Calculated properties

Formula	Case	Functional	Remark	Mean energy of the Ti d level in the valence band (above the valence band edge) [eV]	Bottom of the Ti d level in the valence band (above the valence band edge) [eV]	Top of the Ti d level in the valence band (above the valence band edge) [eV]	Filling of the Ti d level in the valence band [%]	Share on Ti of the Ti d level in the valence band [%]
Si₃Ge (P-4m2) doped with titanium to 7.5×10²⁰ cm⁻³ (6.25% of the germanium sites)	ordered-alloy model without spin-orbit coupling, periodic arrangement of neutral dopant atoms, undoped bulk r2SCAN cell dimensions	LAK on r²SCAN geometries	not checked against measurements	-0.73	-0.98	-0.24	100	28